DFT-LDA run on 2H-stannic sulfide, nanosheet, 1L finished: electron affinity = 5.5 eV [measured: SnS2 (P-3m1): electron affinity = 4.2 eV]
GFN1-xTB (tight binding) run on Se7TeW4 (P3m1), neutral point defect V_Se (site 6 of 7), 36-atom host supercell finished: computed widest gap near the Fermi level = 0.480 eV, computed gap between filled and empty levels = 0.480 eV
DFT-LDA run on PdNiSi2 (Pmn21), (010) surface, 10.7 Å film (remark: doubtful) finished: density of states within about 0.2 eV of the Fermi level = 0.336 states/eV per atom
r²SCAN run on CdMgS4Zn2(010) slab (Cm), 5.9 Å thick finished: mean distance to the nearest neighbour = 2.327 Å, distance between the film's outermost nuclei = 4.395 Å, shortest distance between two atoms = 2.243 Å
r2SCAN+D3(BJ) run on zinc-blende aluminium arsenide(110) slab, 18.1 Å thick (remark: doubtful: it includes the strain energy of another functional's geometry) finished: surface energy = 1.0 J/m²
PBE+D3(BJ) run on CdLi4P2 (R-3m) finished: hole mass (harmonic mean over directions) = 0.641 m_e
DFT-LDA run on AlInSe2 (Cm), point defect Zn_Al (site 3 of 3), 11.1% Zn-doped (remark: doubtful) finished: net spin moment of the cell = 0.074 μB, largest spin moment on one atom = 0.014 μB
PET-OMat-S (machine-learned potential) run on Co2NiSi6 (P-3m1), neutral point defect V_Ni, 36-atom cell, chemical potentials of the pure elements finished: formation energy = 2.4 eV